| formula | symmetry | functional | compression modulus [GPa] |
|---|---|---|---|
| CuMgInTe3 | I-42d, #122 | r²SCAN+rVV10 | 47 |
| MgZnS2 | Pmn21 | r²SCAN | 68 |
| Hg4CdSe5 | I-4m2 | r²SCAN | 50 |
| Sc5Al2O2 | Imma, #74 | r²SCAN | 91 |
| CaIrSn | P4/nmm, #129 | r²SCAN+rVV10 | 76 |
| sodalite-type C4A3 | - | r²SCAN+rVV10 | 103 |
| Co5Os3 | Cmmm, #65 | r²SCAN | 259 |
| PbVO3 | P4mm, #99 | r²SCAN+U | 65 |
| Ag2ZnO4 | I41/amd, #141 | r²SCAN+U | 84 |
| KLiS | P4/nmm, #129 | r²SCAN | 31 |
| CuIn3P2Te2 | P-4m2, #115 | r²SCAN | 58 |
| Ba2YCu2CoO7 | Pmmm, #47 | r²SCAN | 117 |